Calculated properties

Q: What does r²SCAN give for MnPt3O6(100) surface [Cmmm, no. 65] (terminated by a half-occupied layer of O over a half-occupied layer of Pt, a half-occupied layer of O and MnPtO2)?
A: The calculated E_g,surf is 0.18 eV.

Task: estimate the r²SCAN+rVV10 with HSE06 band edges result for a native Ba interstitial (Ba_i) in BaMg2Sb2 [P-3m1, no. 164] (under the most favorable growth conditions for the defect) (remark: further charges may be stable).
Answer: formation energy in the +2 charge state with the Fermi level at the valence band maximum 0.27 eV, formation energy in the +1 charge state with the Fermi level at the valence band maximum 1.54 eV and formation energy in the 0 charge state with the Fermi level at the valence band maximum 2.88 eV

Task: estimate the r²SCAN with HSE06 band edges result for a Ca vacancy (VCa) in CaTe3O8 [C2/c, no. 15] (remark: further charges may be stable).
Answer: (2+/2-) level relative to the valence band maximum 0.84 eV and (2+/2-) level's depth below the conduction band minimum 2.86 eV

Q: What does r²SCAN+rVV10 give for CdAlBr4 [P-1, no. 2]?
A: The ΔE_f is -1.1 eV atom⁻¹.